Calculated properties

We ran DFT-HSE06 on monoclinic Ag2S3Si (Cc) and found that its calculated maximum bandgap in the neighbourhood of the Fermi energy is 2.499 eV and its calculated highest occupied to lowest unoccupied eigenvalue gap is 2.499 eV.
We ran DFT-HSE06 on titanium substituting for cadmium (Ti_Cd) in tetragonal CdCu2SnTe4 (I-42m) (on 1 of 4 sublattice sites) and found that its calculated maximum bandgap in the neighbourhood of the Fermi energy is 0.238 eV and its calculated highest occupied to lowest unoccupied eigenvalue gap is 0.000 eV.